First-principles data

In3SrNaP4 (P-43m, no. 215), (001) in-plane biaxial strain of +3% / r²SCAN / energy relative to the unstrained structure: 10.66 meV/atom / average in-plane stress (tensile positive): 2.022 GPa
Al2RhRu (P4/mmm, no. 123), +1% uniaxial deformation along [110] / MACE-MPA-0 (machine-learned potential) / energy relative to the unstrained structure: 1.337 meV/atom / stress along the uniaxial loading direction (positive for tension): 3.153 GPa
ordered Mo0.25W0.75S2 (R3m, no. 160), (0001) in-plane biaxial strain of -0.75% / DFT-LDA / energy relative to the unstrained structure: 1.905 meV/atom / average in-plane stress (tensile positive): -2.462 GPa
AgAsO2 (C2, no. 5), +1% uniaxial deformation along [001] / GGA-PBEsol / energy relative to the unstrained structure: 0.182 meV/atom / stress along the uniaxial loading direction (positive for tension): 0.494 GPa